rhombohedral Sr3Bi2 (space group No. 167) / GGA-PBEsol / calculated E_gap 0.54 eV
monoclinic NiAgAl3 (space group No. 8), at the lattice parameters of NiAgIr3 / r²SCAN / calculated E_gap 0.00 eV
cubic SiTe2 (space group No. 205) / rVV10 / calculated E_gap 0.00 eV
hexagonal SnC (space group No. 194) / GW (G0W0@r2SCAN) / calculated E_gap 0.30 eV
NaBaTiBiO6 (space group F-43m) / optB88-vdW / calculated E_gap 0.78 eV
monoclinic C2H6Hg2O6S2 (space group No. 15) / r2SCAN+D3(BJ) / calculated E_gap 3.52 eV
hexagonal Ne (space group No. 194), external pressure of 8 GPa / GLLB-SC / calculated E_gap 21.48 eV; vs experiment: Ne (solid) at ambient pressure: band gap 21.58 eV (from exciton series limit, J=3/2)
tetragonal RbCoC4O4 (space group No. 82) / r²SCAN / calculated E_gap 4.08 eV
rhombohedral CaLu2ZrO6 (space group No. 146) / HSE / calculated E_gap 6.20 eV
triclinic Zn3GeO4 (space group No. 1) / HSE / calculated E_gap 3.06 eV
orthorhombic Ce2FeGe4 (space group No. 38), ε_[100] = -2%, uniaxial / r²SCAN / calculated E_gap 0.00 eV
triclinic C22H18O2 (space group No. 2), external pressure of 2 GPa / DD-r2SCANH / calculated E_gap 4.23 eV